DFT results

When Ti3MoSi4 in Pmmm is calculated with DFT-r2SCAN, the near-Fermi-level density of states (DOS, window half-width ≈ 0.2 eV) is 0.551 states/eV per atom.
We ran DFT-r2SCAN on tetragonal Ru7Al in #139 and found that its near-Fermi-level density of states (DOS, window half-width ≈ 0.2 eV) is 1.069 states/eV per atom.
We ran DFT-PBEsol on tetragonal ordered Hf0.75Zr0.25Fe in #123 (shear strain of +1.12% between the [110] and [001] directions) and found that its near-Fermi-level density of states (DOS, window half-width ≈ 0.2 eV) is 0.461 states/eV per atom, its strain-induced change in total energy is 0.353 meV/atom and its τ is 0.681 GPa.
When tetragonal Hf3RuRh2 in #123 (at 4 GPa) is calculated with mBEEF, the near-Fermi-level density of states (DOS, window half-width ≈ 0.2 eV) is 0.702 states/eV per atom.
When tetragonal Co2PdSi2 in #127 ((100) biaxial strain, ε = -2.4%) is calculated with TASK, the near-Fermi-level density of states (DOS, window half-width ≈ 0.2 eV) is 0.462 states/eV per atom.
When cubic Sr2MnReO6 in #225 is calculated with BEEF-vdW (remark: doubtful), the near-Fermi-level density of states (DOS, window half-width ≈ 0.2 eV) is 0.477 states/eV per atom, the spin polarisation near the Fermi level is -24.97 % and the largest local spin magnetic moment μ_spin is 3.807 Bohr magnetons.
When tetragonal KGdRu2O6 in #123 (constrained to the KLaRu2O6 lattice) is calculated with DFT-PBEsol, the near-Fermi-level density of states (DOS, window half-width ≈ 0.2 eV) is 0.701 states/eV per atom and the spin polarisation near the Fermi level is 12.32 %.
We ran LAK on rhombohedral InAl3NSb3 in #160 and found that its near-Fermi-level density of states (DOS, window half-width ≈ 0.2 eV) is 0.092 states/eV per atom.
When Fe2Co2Pd3 in R3m is calculated with SOGGA, the near-Fermi-level density of states (DOS, window half-width ≈ 0.2 eV) is 1.144 states/eV per atom, the spin polarisation near the Fermi level is -66.33 % and the largest local spin magnetic moment μ_spin is 2.792 Bohr magnetons.
We ran DFT-PBEsol on Zr2Ni4GaSb in P-3m1 and found that its near-Fermi-level density of states (DOS, window half-width ≈ 0.2 eV) is 0.549 states/eV per atom, its isotropic shear modulus μ (Hill approximation) is 72.82 GPa, its E_VRH is 190.6 GPa, its C11 is 277.7 GPa, its C12 is 135.9 GPa and its C13 is 108.0 GPa.
We ran r2SCAN+rVV10 on trigonal Ba2NiAg3Si2 in #156 (constrained to the Ba2NiCu3Si2 lattice) and found that its near-Fermi-level density of states (DOS, window half-width ≈ 0.2 eV) is 0.420 states/eV per atom.
When orthorhombic Sc5AsTe4 in #71 is calculated with BLYP, the near-Fermi-level density of states (DOS, window half-width ≈ 0.2 eV) is 0.902 states/eV per atom.